First-principles data

Within RPBE//r²SCAN+rVV10, the reaction Ga-O-H* + TiCl4 → Ga-O-TiCl3* + HCl (next cycle's ligand exchange; following O-H* + GaMe3 → O-GaMe2* + CH4 and then O-GaMe2* + H2O → O-GaMe(OH)* + CH4 and then O-GaMe(OH)* + H2O → O-Ga(OH)2* + CH4; the grafted Ga is bonded to one O and one OH of the surface) on OH-terminated α-cristobalite SiO2(101) with 4.9 OH nm⁻² as single silanols (1.63 nm² supercell) (remark: r2SCAN+rVV10 missed its lab check on barriers; the starting surface has a lower form) is found to have an energy barrier relative to the adsorbed reactants of 0.20 eV, a TS energy relative to isolated reactants of 0.38 eV, a reverse activation energy relative to the adsorbed products of 0.44 eV and an overall barrier height including desorption, max(E_j − E_i) over all states i and later states j of 0.38 eV.

The etch step (*N)2(*NH)Hf(NH2) + HF(g) → (*N)2(*NH)HfF + NH3(g) (HF replacing NH2; Hf in place of the reacting Si atom; the site also has a dative bond to *NH) on β-Si3N4(0001) with NH2 and NH coverages of 6.0 and 6.0 nm⁻² (1.50 nm² surface cell) was studied in rev-vdW-DF2//r²SCAN+rVV10 (remark: r2SCAN+rVV10 missed its lab check on barriers; a higher saddle may lie on the way; the saddle covers only a later part of the step; the saddle may be that of another motion), where its E_a from the start of the path equals 0.25 eV, its TS energy relative to isolated reactants equals -1.54 eV and its maximum energy increase from any state to any later state along the reaction path, counting desorption equals 0.45 eV.